Within DFT-r2SCAN, the neutral V_Sm defect in Na3SmCl6 (sodium samarium chloride) (R3) (remark: 4f moments left out) is found to have a total magnetic moment difference (cell with one vacancy minus perfect cell) of 1 Bohr magnetons.
the hexagonal NaSrAs(11-22) surface (P-62m, hexagonal) was studied in DFT-r2SCAN (remark: perhaps lowered by a distortion), where its surface energy equals 0.73 J/m².
monoclinic Pd<sub>5</sub>Au<sub>7</sub> (C2/m, monoclinic) was studied in r²SCAN+rVV10, where its crystal density equals 16.41 g/cm^3, its formation energy with respect to competing phases equals -2 meV per atom, its crystal binding energy relative to isolated atoms equals 4.19 eV atom⁻¹ and its D(E<sub>F</sub>) equals 0.30 per eV per atom.
Within r²SCAN+rVV10, a neutral I-site vacancy (VI) in tetragonal Cs<sub>3</sub>In<sub>2</sub>I<sub>7</sub> (I4/mmm, tetragonal) is found to have a total magnetic moment difference (cell with one vacancy minus perfect cell) of 0.00 Bohr magnetons.
Within r²SCAN+rVV10, cubic BaPd<sub>4</sub>Bi<sub>12</sub> (Im-3, cubic) is found to have a magnetic moment per atom of 0.00 μB/atom.
monoclinic CdIn<sub>4</sub>Sb<sub>4</sub>Se (Cm, monoclinic) was studied in the study of doping limits (r²SCAN, against HSE06's band edges), where its p-type dopability limit above the valence band edge equals -0.04 eV and its n-type Fermi-level limit below E<sub>C</sub> equals -0.47 eV.
Within r²SCAN+rVV10, CoTaO4 (I41md) (spin-unpolarized) is found to have a ΔE<sub>f</sub> of -2.34 eV atom⁻¹.
orthorhombic Y<sub>2</sub>Ir<sub>2</sub>Al (Immm, orthorhombic) was studied in DFT (LDA), where its G equals 46 GPa and its Young's modulus of elasticity equals 124 GPa.
Within DFT (LDA), Y3Si2 (P4/mbm) is found to have a ΔE<sub>f</sub> of -0.79 eV atom⁻¹.
monoclinic MnIn<sub>15</sub>Sb<sub>8</sub>P<sub>8</sub> (C2, monoclinic) was studied in DFT-HSE06, where its calculated electronic band gap equals 0.00 eV.
Within DFT-r2SCAN, cubic Ca<sub>2</sub>Ir (Fm-3m, cubic) is found to have a B<sub>0</sub> of 51 GPa.
Within DFT-r2SCAN, Nd2CuIn3 (P3m1) is found to have a G of 41 GPa and a Young's modulus of elasticity of 102 GPa.
Sr2SeBr2 (P-3m1) was studied in HSE06+D3, where its ΔE<sub>f</sub> equals -2.35 eV atom⁻¹.
Within DFT-r2SCAN, the (100) surface of Hf6Ni16Ge7 (Fm-3m) (no spin) is found to have a surface energy of 2.30 J/m².
ZnIn2SeS3 (P1) was studied in r²SCAN+rVV10, where its average volume per atom equals 24.4 Å³ per atom.
triclinic BiZn<sub>2</sub>VO<sub>6</sub> (P-1, triclinic) was studied in G0W0 from r²SCAN (with r²SCAN's spin-orbit coupling added), where its smallest vertical gap minus band gap by single-shot GW including spin-orbit effects equals 0.03 eV.